## amorphous In-Zn-O with In:Zn = 2:1, In atom (bonded to 5 O; to 6 O without the defect; 2.38 Å from the defect) at an O vacancy (charge +2; the missing O was bonded to 2 In and 2 Zn; nearest metals Zn at 2.1 Å, In at 2.4 Å, Zn at 2.5 Å, In at 2.7 Å and In at 3.2 Å)
r²SCAN results
remark: such values missed their lab check, which had only other elements; a learned potential made the glass
¹¹⁵In nuclear quadrupole coupling constant (C_Q): -291 MHz
EFG tensor asymmetry: 0.71